First-principles data

An ordered alloy with Ag substituting for 1 of 16 Mo atoms in Mo [Im-3m, no. 229] (neutral Mo15Ag cell of symmetry Pm-3m, in tension along [100], other stresses relaxed) was studied in PBEsol, where its Cauchy stress at 12.5% tensile strain equals 21.6 GPa and its Cauchy stress at 15% tensile strain equals 20.0 GPa.
An ordered alloy with Se substituting for 1 of 16 Ru atoms in Ru [P6_3/mmc, no. 194] (neutral Ru15Se cell of symmetry Pm, in tension along [0001], other stresses relaxed) was studied in PBEsol (remark: the cell distorts with no load, and only one orientation of that was followed), where its Cauchy stress at 1% tensile strain equals 4.24 GPa, its Cauchy stress at 2.5% tensile strain equals 10.5 GPa, its Cauchy stress at 5% tensile strain equals 20.0 GPa, its Cauchy stress at 7.5% tensile strain equals 27.3 GPa, its Cauchy stress at 8.8% tensile strain equals 29.8 GPa and its Cauchy stress at 10% tensile strain equals 31.4 GPa.